Simulation summary

When the breaking of the Si-Si bond by HF in aqueous solution (SiGe modeled as the cluster SiH(GeH₃)₂-SiH₃) (3 further explicit waters, etchant at 1 mol/L, direct path with no adduct) is calculated with r²SCAN-D4/SMD//B3LYP-D4 (remark: this method missed its lab check), the free energy of the pre-reaction complex with respect to the isolated reactants at 25 °C is 29.6 kJ mol⁻¹, the free-energy barrier from the separated reactants for Si–F bond formation and Si–Si bond cleavage with 3 hydrogen transfers at 25 °C is 122.1 kJ mol⁻¹ and the G(product complex) − G(separated reactants) at 25 °C is -22.2 kJ mol⁻¹.

We ran ωB97M-V/C-PCM//B3LYP-D4 on the aqueous cleavage of the Si-O bond of Si(OH)2F-OSiH3 (a cluster model of SiO2) by acid hydrolysis with H3O⁺ (1 further explicit water, etchant at 1 mol/L, associative path) (remark: this method missed its lab check; with so few waters the separated reactants lie too high, so the etchant seems too reactive) and found that its free energy of the pre-reaction complex with respect to the isolated reactants at 25 °C is 23.8 kJ mol⁻¹, its relative Gibbs energy of the intermediate adduct (25 °C, separated reactants taken as zero) is 68.7 kJ mol⁻¹ and its G(product complex) − G(separated reactants) at 25 °C is 49.8 kJ mol⁻¹.

We ran r²SCAN-D4/SMD//B3LYP-D4 on the aqueous oxidation of the Ge-Si bond of Ge(OH)3-SiH3 (a cluster model of SiGe) by H2O2 (3 further explicit waters, etchant at 1 mol/L, multistep oxidation) (remark: this method missed its lab check) and found that its free energy of the pre-reaction complex with respect to the isolated reactants at 25 °C is 13.9 kJ mol⁻¹, its Gibbs free energy of the first transition state (Si-O bond formation and 2 H transfers) relative to the separated reactants at 25 °C is 54.2 kJ mol⁻¹, its ΔG for forming the first intermediate from the separated reactants at 25 °C, prior to bond cleavage is 55.5 kJ mol⁻¹, its free energy of the second transition state (Ge–Si bond breaking and hydrogen transfer) with respect to the isolated reactants at 25 °C is 59.6 kJ mol⁻¹, its Gibbs free energy of the second intermediate (bond cleaved, nothing in its place) relative to the separated reactants at 25 °C is -8.6 kJ mol⁻¹ and its ΔG(TS3) vs. separated reactants (Si–O formation, H transfer, 25 °C) is 36.5 kJ mol⁻¹.

When wet-chemical Si-Ge bond oxidation in native-oxide-capped SiGe (cluster model Si(OSiH₃)₂(GeH₃)-GeH₃) by aqueous HO₂⁻ (3 further explicit waters, etchant at 1 mol/L, multistep oxidation) is calculated with LC-ωPBE-D3(BJ)/SMD//B3LYP-D4 (remark: this method missed its lab check), the free energy of the pre-reaction complex with respect to the isolated reactants at 25 °C is 23.9 kJ mol⁻¹, the relative Gibbs energy of the intermediate adduct (25 °C, separated reactants taken as zero) is 3.7 kJ mol⁻¹, the ΔG‡ of TS2 measured from the separated reactants at 25 °C (Ge–O formation with Si–Ge and O–O scission) is 31.0 kJ mol⁻¹ and the G(product complex) − G(separated reactants) at 25 °C is -468.6 kJ mol⁻¹.

We ran r²SCAN-D4/SMD//B3LYP-D4 on the aqueous-phase attack of the HF₂⁻ ion that cleaves the Si–N bond of Si(NH₂)(OH)₂-N(SiH₃)₂ (a cluster representing silicon nitride) (3 further explicit waters, etchant at 1 mol/L, associative path) (remark: this method missed its lab check) and found that its free energy of the pre-reaction complex with respect to the isolated reactants at 25 °C is -6.3 kJ mol⁻¹, its relative Gibbs energy of TS1 (Si-F formation, 25 °C, separated reactants taken as zero) is 29.8 kJ mol⁻¹, its ΔG(INT1, adduct) at 25 °C relative to separated reactants is -18.7 kJ mol⁻¹, its G_rel(TS2) at 25 °C (Si–F bond making, isolated reactants = 0) is 9.0 kJ mol⁻¹, its relative free energy at 25 °C of the adduct formed as the second intermediate, with the sum of the isolated reactants set to zero is -28.2 kJ mol⁻¹ and its Gibbs free energy change for forming the third intermediate (adduct) from the isolated reactants at 25 °C is 24.2 kJ mol⁻¹.

We ran ωB97M-V/C-PCM//B3LYP-D4 on the splitting of the silicon–hydrogen bond of Si(OSiH₃)₃–H (a cluster mimicking the native oxide film on silicon) by H₂F₃⁻ in water (3 further explicit waters, etchant at 1 mol/L, associative path) (remark: this method missed its lab check) and found that its free energy of the pre-reaction complex with respect to the isolated reactants at 25 °C is 39.6 kJ mol⁻¹, its Gibbs free energy of the first transition state (Si-F bond formation and 2 H transfers) relative to the separated reactants at 25 °C is 67.7 kJ mol⁻¹, its ΔG(INT1, adduct) at 25 °C relative to separated reactants is 47.7 kJ mol⁻¹, its free energy of the second transition state (Si–F bond formation and hydrogen transfer) with respect to the isolated reactants at 25 °C is 86.1 kJ mol⁻¹, its relative free energy at 25 °C of the adduct formed as the second intermediate, with the sum of the isolated reactants set to zero is 59.2 kJ mol⁻¹ and its Gibbs energy of the third transition state relative to the separated reactants (Si-H breaks and 3 H transfers, 25 °C) is 88.0 kJ/mol.

We ran ωB97M-V/SMD//B3LYP-D4 on the aqueous cleavage of the Si-O bond of Si(OCH3)2(CH=CH2)-OCH3 by OH⁻ (3 further explicit waters, etchant at 1 mol/L, associative path) (remark: this method missed its lab check) and found that its free energy of the pre-reaction complex with respect to the isolated reactants at 25 °C is 33.8 kJ mol⁻¹, its relative Gibbs energy of TS1 (Si-O formation, 25 °C, separated reactants taken as zero) is 69.3 kJ mol⁻¹, its relative Gibbs energy of the intermediate adduct (25 °C, separated reactants taken as zero) is 20.0 kJ mol⁻¹, its free energy of the second transition state (Si–O bond breaking and hydrogen transfer) with respect to the isolated reactants at 25 °C is 40.6 kJ mol⁻¹ and its G(product complex) − G(separated reactants) at 25 °C is -15.2 kJ mol⁻¹.

We ran r²SCAN-D4/SMD//B3LYP-D4 on Si-Si scission by HF₂⁻(aq) (Si model cluster: SiH(OH)₂-SiH₃) (3 further explicit waters, etchant at 1 mol/L, associative path) (remark: this method missed its lab check) and found that its free energy of the pre-reaction complex with respect to the isolated reactants at 25 °C is 1.4 kJ mol⁻¹, its relative Gibbs energy of TS1 (Si-F formation, 25 °C, separated reactants taken as zero) is 42.5 kJ mol⁻¹, its ΔG(INT1, adduct) at 25 °C relative to separated reactants is 26.3 kJ mol⁻¹, its free energy of the second transition state (Si–Si bond breaking) with respect to the isolated reactants at 25 °C is 49.0 kJ mol⁻¹, its Gibbs free energy of the second intermediate (bond cleaved, new group on the central atom) relative to the separated reactants at 25 °C is 21.1 kJ mol⁻¹ and its ΔG‡ for H transfer via TS3 measured from the separated reactants at 25 °C is 19.1 kJ mol⁻¹.

We ran DLPNO-CCSD(T)/CBS//B3LYP-D4 plus ωB97M-V/SMD solvation on the aqueous cleavage of the Si-Si bond of SiH(OH)-SiH2 in the ring SiH(OH)(SiH2)3 (a cluster model of amorphous silicon) by HF2⁻ (3 further explicit waters, etchant at 1 mol/L, associative path) (remark: this method missed its lab check) and found that its free energy of the pre-reaction complex with respect to the isolated reactants at 25 °C is 26.8 kJ mol⁻¹, its relative Gibbs energy of TS1 (Si-F formation, 25 °C, separated reactants taken as zero) is 50.8 kJ mol⁻¹, its ΔG(INT1, adduct) at 25 °C relative to separated reactants is 25.3 kJ mol⁻¹, its free energy of the second transition state (Si–Si bond breaking) with respect to the isolated reactants at 25 °C is 31.3 kJ mol⁻¹, its Gibbs free energy of the second intermediate (bond cleaved, new group on the central atom) relative to the separated reactants at 25 °C is 3.4 kJ mol⁻¹ and its G_rel of the 3rd TS (2 H transfers, T = 25 °C, separated reactants as reference) is 18.1 kJ mol⁻¹.

When the splitting of Ge(OH)₃-OSiH₃ (model cluster for the oxide of SiGe) at its Ge–O bond with OH⁻ as the etchant in aqueous medium (3 further explicit waters, etchant at 1 mol/L, associative path) is calculated with PBE0-D3(BJ)/SMD//B3LYP-D4 (remark: this method missed its lab check), the free energy of the pre-reaction complex with respect to the isolated reactants at 25 °C is -7.9 kJ mol⁻¹, the Gibbs free energy of the first transition state (Ge-O bond formation and H transfer) relative to the separated reactants at 25 °C is 22.4 kJ mol⁻¹, the relative Gibbs energy of the intermediate adduct (25 °C, separated reactants taken as zero) is -18.9 kJ mol⁻¹, the ΔG‡(TS2) with respect to the separated reactants for Ge–O bond scission at 25 °C is 5.6 kJ mol⁻¹ and the G(product complex) − G(separated reactants) at 25 °C is -21.0 kJ mol⁻¹.

We ran PBE0-D3(BJ)/SMD//B3LYP-D4 on Si–O scission (cluster: Si(CH₃)₃-OSiH₃, model for: low-k SiCOH, etchant: aq. HF with H₃O⁺) (3 further explicit waters, etchant at 1 mol/L, its parts already together, direct path with no adduct) (remark: this method missed its lab check) and found that its free energy of the pre-reaction complex with respect to the isolated reactants at 25 °C is 20.8 kJ mol⁻¹, its free-energy barrier from the separated reactants at 25 °C for forming Si–F and breaking Si–O with 3 H transfers is 86.4 kJ mol⁻¹ and its G(product complex) − G(separated reactants) at 25 °C is 11.0 kJ mol⁻¹.

We ran ωB97M-V/SMD//B3LYP-D4 on Si-Si bond oxidation by peracetic acid in water (Si cluster model SiH(SiH₃)F-SiH₃) (3 further explicit waters, etchant at 1 mol/L, multistep oxidation) (remark: this method missed its lab check) and found that its free energy of the pre-reaction complex with respect to the isolated reactants at 25 °C is 19.7 kJ mol⁻¹, its Gibbs free energy of the first transition state (Si-O bond formation and 2 H transfers) relative to the separated reactants at 25 °C is 40.5 kJ mol⁻¹, its relative Gibbs energy of the intermediate adduct (25 °C, separated reactants taken as zero) is 37.3 kJ mol⁻¹, its ΔG‡ of TS2 measured from the separated reactants at 25 °C (Si–O formation with Si–Si and O–O scission and 2 H transfers) is 76.3 kJ mol⁻¹ and its G(product complex) − G(separated reactants) at 25 °C is -511.9 kJ mol⁻¹.

We ran LC-ωPBE-D3(BJ)/SMD//B3LYP-D4 on solution-phase Ge–H scission by HF (germanium model cluster GeH(GeH₃)₂–H, water as solvent) (6 further explicit waters, etchant at 1 mol/L, direct path with no adduct) (remark: this method missed its lab check) and found that its free energy of the pre-reaction complex with respect to the isolated reactants at 25 °C is 27.6 kJ mol⁻¹, its free energy change at 25 °C from the separate reactants to the transition state for Ge-F bond making, Ge-H bond breaking and H transfer is 141.2 kJ mol⁻¹ and its G(product complex) − G(separated reactants) at 25 °C is 32.8 kJ mol⁻¹.

When HF-induced Si–C bond scission in Si(CH₃)₃–CH₃ (low-k OSG cluster model) in water (3 further explicit waters, etchant at 1 mol/L, direct path with no adduct) is calculated with r²SCAN-D4/SMD//B3LYP-D4 (remark: this method missed its lab check), the free energy of the pre-reaction complex with respect to the isolated reactants at 25 °C is 26.0 kJ mol⁻¹, the relative Gibbs free energy of transition state 1 (H transfer, 25 °C, separated reactants = 0) is 150.2 kJ mol⁻¹, the G(intermediate) − G(separated reactants) with the bond still intact at 25 °C is 142.8 kJ mol⁻¹, the Gibbs energy of the second transition state relative to the separated reactants (Si-F forms and Si-C breaks, 25 °C) is 150.5 kJ/mol and the G(product complex) − G(separated reactants) at 25 °C is -89.2 kJ mol⁻¹.

We ran PBE0-D3(BJ)/SMD//B3LYP-D4 on OH⁻ attack on cluster-modeled low-k organosilicate (SiF₃-CH₃) in water with Si-C bond rupture (no further explicit waters, etchant at 1 mol/L, associative path) (remark: this method missed its lab check; with so few waters the separated reactants lie too high, so the etchant seems too reactive) and found that its free energy of the pre-reaction complex with respect to the isolated reactants at 25 °C is 19.2 kJ mol⁻¹, its relative Gibbs energy of TS1 (Si-O formation, 25 °C, separated reactants taken as zero) is 27.3 kJ mol⁻¹, its relative Gibbs energy of the intermediate adduct (25 °C, separated reactants taken as zero) is -97.1 kJ mol⁻¹, its Gibbs free energy change ΔG on going from the separated reactants to the second TS (Si–C scission and hydrogen transfer) at 25 °C is 46.7 kJ mol⁻¹ and its G(product complex) − G(separated reactants) at 25 °C is -155.1 kJ mol⁻¹.

When the aqueous cleavage of the Si-C bond of Si(CH2SiH3)(OH)2-CH2SiH3 (a cluster model of SiC or SiCO) by acid hydrolysis with H3O⁺ (3 further explicit waters, etchant at 1 mol/L, direct path with no adduct) is calculated with ωB97M-V/SMD//B3LYP-D4 (remark: this method missed its lab check; probably too high, as the hydronium must stay beside the bond), the free energy of the pre-reaction complex with respect to the isolated reactants at 25 °C is 29.4 kJ mol⁻¹, the relative Gibbs free energy of transition state 1 (H transfer, 25 °C, separated reactants = 0) is 158.2 kJ mol⁻¹, the G(intermediate) − G(separated reactants) with the bond still intact at 25 °C is 126.8 kJ mol⁻¹ and the G(product complex) − G(separated reactants) at 25 °C is -43.3 kJ mol⁻¹.

We ran LC-ωPBE-D3(BJ)/SMD//B3LYP-D4 on the aqueous cleavage of the Si-O bond of SiH(OH)2-OSiH3 (a cluster model of hydrogen silsesquioxane) by F⁻ (3 further explicit waters, etchant at 1 mol/L, associative path) (remark: this method missed its lab check) and found that its free energy of the pre-reaction complex with respect to the isolated reactants at 25 °C is 20.7 kJ mol⁻¹, its relative Gibbs energy of TS1 (Si-F formation, 25 °C, separated reactants taken as zero) is 44.0 kJ mol⁻¹, its relative Gibbs energy of the intermediate adduct (25 °C, separated reactants taken as zero) is 31.5 kJ mol⁻¹, its ΔG‡(TS2) with respect to the separated reactants for Si–O bond scission at 25 °C is 62.9 kJ mol⁻¹ and its G(product complex) − G(separated reactants) at 25 °C is 41.9 kJ mol⁻¹.

We ran ωB97M-V/C-PCM//B3LYP-D4 on Si–Si bond cleavage by water in the Si cluster model Si(SiH₃)₂(OH)-SiH₃ in the aqueous phase (1 further explicit water, in pure water, direct path with no adduct) (remark: this method missed its lab check) and found that its free energy of the pre-reaction complex with respect to the isolated reactants at 25 °C is 13.4 kJ mol⁻¹, its Gibbs energy of the transition state relative to the separated reactants (Si-O forms, Si-Si breaks and H transfer, 25 °C) is 133.8 kJ/mol and its G(product complex) − G(separated reactants) at 25 °C is -73.0 kJ mol⁻¹.

When Si cluster model Si(SiH₃)(OH)₂-H undergoing Si-H oxidation by peroxyacetic acid in water (3 further explicit waters, etchant at 1 mol/L, multistep oxidation) is calculated with LC-ωPBE-D3(BJ)/SMD//B3LYP-D4 (remark: this method missed its lab check), the free energy of the pre-reaction complex with respect to the isolated reactants at 25 °C is 15.0 kJ mol⁻¹, the Gibbs free energy of the first transition state (Si-O bond formation and 3 H transfers) relative to the separated reactants at 25 °C is 71.1 kJ mol⁻¹, the ΔG(INT1, adduct) at 25 °C relative to separated reactants is 58.2 kJ mol⁻¹, the relative free energy at 25 °C of the adduct formed as the second intermediate, with the sum of the isolated reactants set to zero is 41.2 kJ mol⁻¹, the Gibbs energy of the third transition state relative to the separated reactants (H-O forms, Si-H breaks, O-O breaks and 3 H transfers, 25 °C) is 120.2 kJ/mol and the G(product complex) − G(separated reactants) at 25 °C is -439.6 kJ mol⁻¹.

We ran LC-ωPBE-D3(BJ)/SMD//B3LYP-D4 on the aqueous cleavage of the Ge-Ge bond of GeH(OH)2-GeH3 (a cluster model of germanium) by water (3 further explicit waters, in pure water, direct path with no adduct) (remark: this method missed its lab check) and found that its free energy of the pre-reaction complex with respect to the isolated reactants at 25 °C is 12.9 kJ mol⁻¹, its G_TS1 − ΣG(isolated reactants) at 25 °C (forming Ge–O and breaking Ge–Ge with H transfer) is 159.9 kJ mol⁻¹, its ΔG of the intermediate vs. separated reactants (bond broken, new group bound to the center, 25 °C) is 149.6 kJ mol⁻¹, its G_rel of the 2nd TS (2 H transfers, T = 25 °C, zero at isolated reactants) is 153.1 kJ mol⁻¹ and its G(product complex) − G(separated reactants) at 25 °C is 9.2 kJ mol⁻¹.

When Sc–O bond scission in Sc(OH)₂(H₂O)-OSc(OH)₂(H₂O), a molecular model of Sc₂O₃, via acidic hydrolysis with H₃O⁺ in water (3 further explicit waters, etchant at 1 mol/L, hydrolysis) is calculated with ωB97M-V/C-PCM//B3LYP-D4 (remark: this method missed its lab check; includes the metal's uptake of water; the metal may hold too few waters; forms with a further bridge, which can be much lower, were left out), the free energy of the pre-reaction complex with respect to the isolated reactants at 25 °C is -148.3 kJ mol⁻¹, the Gibbs energy of activation Δ‡G from separated reactants (scandium–oxygen bond cleavage, T = 25 °C) is -69.7 kJ mol⁻¹ and the G(product complex) − G(separated reactants) at 25 °C is -68.3 kJ mol⁻¹.

We ran PBE0-D3(BJ)/SMD//B3LYP-D4 on the breaking of the Si-O bond in a cluster model of SiO₂, Si(OH)F₂-OSiH₃, on reaction with H₂SO₄ in the aqueous phase (3 further explicit waters, etchant at 1 mol/L, its parts already together, associative path) (remark: this method missed its lab check) and found that its free energy of the pre-reaction complex with respect to the isolated reactants at 25 °C is 16.6 kJ mol⁻¹, its relative Gibbs energy of TS1 (Si-O formation, 25 °C, separated reactants taken as zero) is 42.7 kJ mol⁻¹, its ΔG(INT1, adduct) at 25 °C relative to separated reactants is 38.7 kJ mol⁻¹, its relative free energy at 25 °C of the adduct formed as the second intermediate, with the sum of the isolated reactants set to zero is 66.7 kJ mol⁻¹, its relative Gibbs energy of TS3 (Si-O scission, 25 °C, separated reactants = 0) is 73.1 kJ mol⁻¹ and its G(product complex) − G(separated reactants) at 25 °C is 38.4 kJ mol⁻¹.

We ran ωB97M-V/C-PCM//B3LYP-D4 on the oxidation in water of the germanium–hydrogen bond of GeH(GeH₃)(OH)-H, a cluster representing germanium, by H₂O₂ (3 further explicit waters, etchant at 1 mol/L, one-step oxidation) (remark: this method missed its lab check) and found that its free energy of the pre-reaction complex with respect to the isolated reactants at 25 °C is 26.2 kJ mol⁻¹ and its G(product complex) − G(separated reactants) at 25 °C is -363.4 kJ mol⁻¹.

When the aqueous-phase oxidation of Ga(OH)₂(H₂O)-AsH₂ (a model cluster for GaAs) with Br₂ at the Ga-As bond (3 further explicit waters, etchant at 1 mol/L, multistep oxidation) is calculated with PBE0-D3(BJ)/SMD//B3LYP-D4 (remark: this method missed its lab check; includes the metal's uptake of water; the metal may hold too few waters), the free energy of the pre-reaction complex with respect to the isolated reactants at 25 °C is 0.3 kJ mol⁻¹, the Gibbs energy of the first intermediate relative to the separated reactants (with the bond whole and no new group other than water on the metal after the oxidant has split, 25 °C) is -139.8 kJ/mol, the Gibbs energy of the second intermediate relative to the separated reactants (with the bond whole and no new group other than water on the metal after the oxidant has split, 25 °C) is -171.5 kJ/mol, the Gibbs energy of the third transition state relative to the separated reactants (Ga-Br forms, Ga-As breaks and As-Br breaks, 25 °C) is -157.2 kJ/mol and the G(product complex) − G(separated reactants) at 25 °C is -234.7 kJ mol⁻¹.